First-principles data

According to PET-OMAD-S (machine-learned potential), the (11-20) surface of Ba2PtAl2 (R-3m) (4.3 Å film) has a surface energy of 0.64 J/m².
According to MACE-MPA-0 (machine-learned potential), the (11-20) surface of RbAlSbH (R3m) (4.4 Å film) has a surface energy of 0.36 J/m².
At the DFT (PBEsol) level, the (100) surface plane of Sn2RhNiLa (#129) (6.6 Å thin film) shows a surface energy of 1.32 J/m².
According to vdW-DF-cx, the (010) surface of Y3CoTe (P21/m) (3.9 Å film) (remark: doubtful: it includes the strain energy of another functional's geometry) has a surface energy of 1.38 J/m².
According to r2SCAN meta-GGA, the (110) surface plane of Ag3PdSc4 (#123) (11.8 Å thin film) has a surface energy of 1.25 J/m².
According to PET-MAD-S 1.6 (machine-learned potential), the (0001) surface plane of AuPt2Te3 (#164) (5.1 Å thin film) has a surface energy of 0.24 J/m².
At the r2SCAN meta-GGA level, the (100) surface plane of Ga3In2AsSb4 (#44) (8.7 Å thin film) shows a surface energy of 0.48 J/m².
According to HISS, the (001) surface of Ir2NiO6 (P42/mnm) (13.9 Å film) (remark: doubtful: it includes the strain energy of another functional's geometry) has a surface energy of 1.53 J/m².
According to MACE-MPA-0 (machine-learned potential), the (001) surface plane of Pt2Fe (#139) (22.6 Å thin film) has a surface energy of 1.51 J/m².
At the SevenNet-0 (machine-learned potential) level, the (110) surface plane of Ga2MoTi3 (#123) (4.5 Å thin film) shows a surface energy of 1.44 J/m².
According to DFT-LDA, the (110) surface of NdN (Fm-3m) (8.8 Å film) (remark: doubtful: it includes the strain energy of another functional's geometry) has a surface energy of 1.73 J/m².
At the optPBE-vdW level, the (11-20) surface of CsY2TlSe4 (P-6m2) (6.2 Å film) (remark: doubtful: it includes the strain energy of another functional's geometry) shows a surface energy of 0.65 J/m².
At the CHGNet 0.3.0 (machine-learned potential) level, the (110) surface plane of CrGeO4 (#109) (4.4 Å thin film) shows a surface energy of 0.70 J/m².
At the r2SCAN meta-GGA level, the (001) surface plane of TiZrSi (#139) (7.3 Å thin film) shows a surface energy of 1.81 J/m².
At the vdW-DF3-opt1 level, the (100) surface of ScCuSSe (C2/m) (6.2 Å film) (remark: doubtful: it includes the strain energy of another functional's geometry) shows a surface energy of 0.46 J/m².
At the DFT (PBEsol) level, the (010) surface plane of Sc5S6 (#12) (5.4 Å thin film) shows a surface energy of 1.63 J/m².
According to vdW-DF-cx, the (110) surface plane of YLa4Mg3 (#123) (10.9 Å thin film) (remark: doubtful: it includes the strain energy of another functional's geometry) has a surface energy of 1.06 J/m².
According to BEEF-vdW, the (10-10) surface plane of CoIr2Ru3 (#164) (6.9 Å thin film) (remark: doubtful: it includes the strain energy of another functional's geometry) has a surface energy of 2.77 J/m².
According to HISS+SOC, the (001) surface plane of UNa4O5 (#87) (4.6 Å thin film) (remark: doubtful: it includes the strain energy of another functional's geometry) has a surface energy of 0.55 J/m².
At the r2SCAN meta-GGA level, the (001) surface of Ta3GeSi5 (C2) (13.2 Å film) shows a surface energy of 2.49 J/m².
At the TM level, the (11-20) surface plane of SnPbK2As2 (#156) (6.3 Å thin film) (remark: doubtful: it includes the strain energy of another functional's geometry) shows a surface energy of 0.43 J/m².
At the HSE06 hybrid DFT level, the (11-20) surface plane of PbPdF6 (#166) (7.3 Å thin film) shows a surface energy of 0.12 J/m².
At the HISS level, the (110) surface of Ta3Nb4Mn (P4/mmm) (4.5 Å film) (remark: doubtful: it includes the strain energy of another functional's geometry) shows a surface energy of 1.99 J/m².
According to r²SCAN+D3(BJ), the (10-10) surface of alpha-UO3 (P-3m1) (19.5 Å film) has a surface energy of 0.89 J/m².